DFT results

| compound | symmetry | case | method | result |
|---|---|---|---|---|
| ordered Hf₀.₅Zr₀.₅N | P6̄m2 | C on the N site, 12.5% C substitution | r²SCAN | lattice constant a 3.177 Å; lattice parameter c 5.471 Å; average bond length at the dopant site (6 nearest neighbors) 2.276 Å; volume change per atom 1.026 % |
| Mg₂ZnO₃ (100) | Cmc2₁ | 9.8 Å thin film | HSE | avg. NN distance rNN 1.931 Å; geometric slab thickness excluding atomic radii 8.179 Å; shortest interatomic contact 1.890 Å |